When PbMnGe2Cl8 (P-1) is calculated with r2SCAN+U+rVV10 shifted to the HSE06 gap, the n(589 nm) at 30° from the a axis is 2.05, the index of refraction at 45° to the b-axis for a wavelength of 589 nm is 2.10 and the n (λ = 589 nm, E at 41° to c) is 2.12.

When CmIO5 (C2/c) is calculated with r2SCAN shifted to the HSE06 gap, the refractive index along the c axis at 589 nm is 2.04, the refractive index nb at 589 nm is 2.06 and the refractive index along a* (λ = 589 nm) is 2.20.